Simulation summary

According to HSE06, BaCoCuP2 (space group I-4m2, no. 119) has a wavenumber of the lowest-lying optical phonon at the Brillouin zone centre (negative if imaginary) of 65.12 1/cm.
At the PBEsol level, Co2TaSi3 (space group P-4m2, no. 115) shows a wavenumber of the lowest-lying optical phonon at the Brillouin zone centre (negative if imaginary) of 173.9 1/cm.
At the PET-MAD-S 1.6 (machine-learned potential) level, In4S3 (space group R-3m, no. 166) shows a wavenumber of the lowest-lying optical phonon at the Brillouin zone centre (negative if imaginary) of -112.1 1/cm.
At the HSE06 level, Cs3Ag2I (space group P4/mmm, no. 123) shows a wavenumber of the lowest-lying optical phonon at the Brillouin zone centre (negative if imaginary) of 23.01 1/cm.
At the HSE06 level, Zn5Ag (space group P4/mmm) shows a wavenumber of the lowest-lying optical phonon at the Brillouin zone centre (negative if imaginary) of 55.59 1/cm.
According to r2SCAN, Ti2Cr (space group Cmcm, no. 63) (-2.4% uniaxial strain along [010]) has a wavenumber of the lowest-lying optical phonon at the Brillouin zone centre (negative if imaginary) of 106.5 1/cm.
At the HSE06 level, Ti4PtAg (space group P4/mmm) shows a wavenumber of the lowest-lying optical phonon at the Brillouin zone centre (negative if imaginary) of 86.53 1/cm.
According to optB88-vdW, Sc2S2Te (space group P-3m1, no. 164) has a wavenumber of the lowest-lying optical phonon at the Brillouin zone centre (negative if imaginary) of 79.08 1/cm.